optB86b-vdW gives AlGe3La2Rh4 (P-4m2, tetragonal) an average DOS within approximately ±0.4 eV of the Fermi level of 0.649 states/eV per atom.

r2SCAN gives EuNiSi2 (Cmcm, orthorhombic) (remark: not the ground state) an average DOS within approximately ±0.4 eV of the Fermi level of 1.537 states/eV per atom, a spin polarization near the Fermi level of 73.90 % and a maximum local spin moment of 6.679 μ_B.

PBEsol gives C4TaWZr2 (P2/m, monoclinic) an average DOS within approximately ±0.4 eV of the Fermi level of 0.299 states/eV per atom.

HSEsol predicts that Ga substituting for As in Sc4AsS4 (I4/m) (1 in 4) has an average DOS within approximately ±0.4 eV of the Fermi level of 0.240 states/eV per atom.

LDA predicts that Au5Zn4Al (P4/mmm) (remark: doubtful) has an average DOS within approximately ±0.4 eV of the Fermi level of 0.223 states/eV per atom.

HISS gives a neutral Pt vacancy (site 4 of 5) in MnPt14Pd (P4/mmm) (32-atom cell) an average DOS within approximately ±0.4 eV of the Fermi level of 0.505 states/eV per atom, a spin polarization near the Fermi level of -42.46 % and a maximum local spin moment of 4.425 μ_B.

HSE06 gives neutral Sc_Mo in B2MoSc (Amm2, orthorhombic) (28-atom cell) an average DOS within approximately ±0.4 eV of the Fermi level of 0.254 states/eV per atom.

r2SCAN gives neutral Sn_Sc in Cu4Sc3Sn2 (P31m, trigonal) (27-atom cell) an average DOS within approximately ±0.4 eV of the Fermi level of 0.502 states/eV per atom.